Calculated properties

Ca3LaSn12 in P4/mmm, tetragonal, V(Sn)[0] defect (site 1 of 5), periodic cell with 32 atoms
functional: r2SCAN meta-GGA
remark: doubtful
DOS near E_F (about ±0.4 eV): 0.471 states/eV per atom

Mo4Cr3 in P6/mmm, hexagonal, V(Mo)[0] defect (14-fold site), periodic cell with 28 atoms
functional: TM
DOS near E_F (about ±0.4 eV): 0.985 states/eV per atom

Ba2Ga4PSe7 in P2, monoclinic, two widely spaced dopants
functional: MACE-MPA-0 (machine-learned potential)
pair interaction energy (negative = attractive): 0.088 eV

CaScSb in I4/mmm, neutral Sb-on-Ca antisite, 30-atom cell
functional: DFT (PBEsol)
DOS near E_F (about ±0.4 eV): 0.894 states/eV per atom

BaGaGe in P6_3/mmc, hexagonal
functional: HSE06 hybrid DFT
DOS near E_F (about ±0.4 eV): 0.371 states/eV per atom

L12 Ni3Sn, Ti(Sn) defect, doped with 12.5% titanium
functional: BLYP
DOS near E_F (about ±0.4 eV): 0.786 states/eV per atom

Ti3TaGe2Si6 in C222, orthorhombic
functional: DFT (PBEsol)
DOS near E_F (about ±0.4 eV): 0.283 states/eV per atom

TlSbO4 in Cmmm, orthorhombic
functional: HSE06 hybrid DFT
effective mass of electrons: 0.18 m_e

AlGaTe5 in I-4, tetragonal
functional: r2SCAN meta-GGA
shear sound speed (polycrystalline): 1.837 km s⁻¹
elastic Debye temperature θ_D: 187.1 K

Au2Ag3, (0001) slab, film thickness ~12 Å, {111}-oriented with respect to the parent cubic axes, Li in place of the outermost Ag
functional: HSE06 hybrid DFT
DOS near E_F (about ±0.2 eV): 0.309 states/eV per atom

TaFe4Zn in F-43m, cubic, V(Ta)[0] defect, vs. pure elements, 24 atoms/cell
functional: HSE06 hybrid DFT
remark: doubtful: it includes the strain energy of another functional's geometry
defect formation energy: 2.27 eV

La7Ni16 in Fmm2, orthorhombic, Co(Ni) defect (6-fold site), 1 in every 32 substituted
functional: r2SCAN+rVV10
substitutional energy: 0.79 eV

Ti2NbPd in P4/mmm, tetragonal, (110) facet, thickness t = 4.5 Å
functional: HSE06 hybrid DFT
remark: doubtful: it includes the strain energy of another functional's geometry
surface formation energy: 2.08 J m⁻²

Pb3Zn2S5 in Cm, monoclinic, Sb(S) defect (site 3 of 5), 1 in every 15 substituted
functional: HSE06 hybrid DFT
remark: doubtful
net spin magnetization integrated over the cell: 1 Bohr magnetons

Ti4RuCoCu2 in P4mm, tetragonal
functional: r2SCAN meta-GGA
remark: doubtful: it includes the strain energy of another functional's geometry
enthalpy of formation: -0.18 eV atom⁻¹

smirnite (Bi2TeO5), Al(Te) defect, 1 in every 4 substituted
functional: r2SCAN+D3(BJ)
net spin magnetization integrated over the cell: 1 Bohr magnetons
largest single-site spin moment (m_max): 0.227 Bohr magnetons

NbWCrN3 in Cm, monoclinic, Cr(Nb)[0] defect, periodic cell with 24 atoms
functional: DFT (PBEsol)
avg. 1NN radial relaxation around the defect (+ outward, − inward): -0.034 Å
maximum change in position of a host atom: 0.060 Å

Mg5In in Amm2, orthorhombic
functional: TM
DOS near E_F (about ±0.2 eV): 0.399 states/eV per atom

Mg4In3Ga2 in C2/m, monoclinic, (100) facet, thickness t = 9.2 Å
functional: MS-B86bl
remark: doubtful
DOS near E_F (about ±0.2 eV): 0.481 states/eV per atom

Ta4Cr in I4/m, tetragonal, (100) facet, thickness t = 3.6 Å
functional: r2SCAN meta-GGA
surface formation energy: 2.59 J m⁻²

K2PdNiH6 in P-3m1, trigonal, (11-20) facet, thickness t = 11.2 Å
functional: r2SCAN meta-GGA
DOS near E_F (about ±0.2 eV): 0.071 states/eV per atom

Zr8NO2 in P-3m1, trigonal
functional: DFT (PBEsol)
lowest optical-branch frequency at the BZ center (negative for an imaginary mode): 53.99 cm⁻¹

Ca2MgPd4Sb3 in P-4m2, tetragonal, Mg(Pd)[0] defect (site 2 of 3), vs. pure elements, 30 atoms/cell
functional: r2SCAN meta-GGA
defect formation energy: 0.17 eV

GaSb (gallium antimonide)
functional: LAK
calculated largest eigenvalue gap in the neighborhood of the Fermi level: 0.721 eV
calculated electronic gap between occupied and empty levels: 0.721 eV
lab value: band gap = 0.67 eV (direct)

PdNi2 in P-3m1, trigonal, (10-10) facet, thickness t = 9.0 Å
functional: r2SCAN meta-GGA
surface formation energy: 1.79 J m⁻²

Sr3In4Al2 in C2/m, monoclinic, (010) facet, thickness t = 9.7 Å
functional: HSE06 hybrid DFT
calculated bandgap energy: 0.00 eV

Zr3Ta2AlC2 in P3m1
functional: r2SCAN meta-GGA
unit cell dimension a: 3.194 Å
lattice parameter c: 15.03 Å

ErFe2B2 in I4/mmm, tetragonal, (100) facet, thickness t = 3.6 Å
functional: PBEsol+SOC
surface formation energy: 2.39 J m⁻²

Y2Pd3AgAl4 in C222, In substituting for Pd (4-fold site), 1 in 9
functional: r2SCAN meta-GGA
substitutional energy: 0.81 eV

Au2Zn3 in P-3m1, (11-20) surface, 8.6 Å film
functional: PBEsol+D3(BJ)
remark: doubtful: it includes the strain energy of another functional's geometry
surface formation energy: 1.48 J m⁻²

Bi3Sb2Se in C2/m, monoclinic
functional: r2SCAN meta-GGA
elastic Debye temperature θ_D: 147.8 K

Ba2CuGa7 in P4mm, neutral Ba interstitial, 30-atom cell
functional: HSE06 hybrid DFT
DOS near E_F (about ±0.4 eV): 0.278 states/eV per atom